DFT results

Mg2 O8 Se3 (C2/c)
functional: r2SCAN
C44: 27.7 GPa
C55: 39.5 GPa
C66: 16.2 GPa
C15: -2.0 GPa
C25: 4.8 GPa
C35: -12.4 GPa